[r²SCAN] Cs2Zn3O4 (space group Ibam), temperature: 300 K: frequency at 50% cumulative lattice thermal conductivity for 100 nm grains = 64 cm⁻¹, frequency at 90% cumulative lattice thermal conductivity for 100 nm grains = 208 cm⁻¹
[r²SCAN] HoBi2O4I (space group P4/mmm), temperature: 300 K: median speed of the phonons responsible for heat conduction along the hardest heat-flow direction = 1.5 km s⁻¹, median heat-carrier lifetime in the least thermally conductive direction = 43 ps
[r2SCAN+rVV10 and r2SCAN] AgMg2InSe4 (space group Cm): ⟨ε_∞⟩ = 5.92
[r2SCAN+U] beta-iron(II) sulfate, temperature: 600 K: intragranular κ_lat along the a axis (grain size 100 nm) = 1.5 W/m-K, grain-interior phonon thermal conductivity parallel to b at 100 nm grain size = 1.4 W/m-K, lattice thermal conductivity along the c axis within a single 100 nm grain = 1.3 W/m-K
[r²SCAN] MgTiSiO5 (space group Cc): highest lattice vibrational frequency = 1057 cm⁻¹, zone-center wavenumber ν_LO of the highest longitudinal mode = 1048 cm⁻¹, average phonon frequency ⟨ω⟩ = 450 cm⁻¹, Θ_D from the first moment of the phonon DOS = 864 K, width of the largest phonon bandgap = 111 cm⁻¹, zero-point energy correction = 83.8 meV per atom
[r²SCAN] BaRh(BO3)2 (space group R-3) (remark: may be too low, without LO-TO splitting): highest lattice vibrational frequency = 1279 cm⁻¹
[r²SCAN] In2P2O7 (space group P21/c): highest lattice vibrational frequency = 1254 cm⁻¹, zone-center wavenumber ν_LO of the highest longitudinal mode = 1254 cm⁻¹
[r²SCAN] Y3(SeO3)4F (space group P6_3): Y phonon band center = 182 cm⁻¹, Se phonon band center = 263 cm⁻¹, O phonon band center = 425 cm⁻¹, F phonon band center = 294 cm⁻¹
[r2SCAN and r2SCAN+rVV10] ordered Mg0.5Cd0.5SnAs2 (space group I-4): wavenumber of the highest-lying longitudinal polar phonon = 299 cm⁻¹
[r²SCAN] silver metaborate (space group I-42d): n (E ⊥ c) = 2.077, refractive index n_c (E ∥ c) = 2.075
[r2SCAN+rVV10 and r2SCAN] beta-mercury(II) iodate: C44 = 22.4 GPa, C55 = 16.8 GPa, C66 = 26.7 GPa, C15 = 2.8 GPa, C25 = -2.0 GPa, C35 = -5.5 GPa
[r2SCAN+SOC] Ag2CdO4 (space group I4_1/amd), negative charge carriers (e⁻) (remark: The undoped crystal's own electrons and holes change the coefficient by 10 μV/K or more up to 10¹⁸ per cm³ at 600 K and up to 10¹⁹ at 900 K, and the second set's often at heavier doping and lower temperature too. Those values hang on the gap, and on giving electrons and holes the same relaxation time. r2SCAN usually makes a gap too narrow. HSE06 gives these bands a gap of 1.99 eV): thermopower at 900 K for a doping level of 1e+18 cm⁻³ = -235 uV/K, thermopower at 900 K for a doping level of 1e+19 cm⁻³ = -407 uV/K, thermopower at 900 K for a doping level of 1e+20 cm⁻³ = -372 uV/K, thermopower at 900 K for a doping level of 1e+21 cm⁻³ = -184 uV/K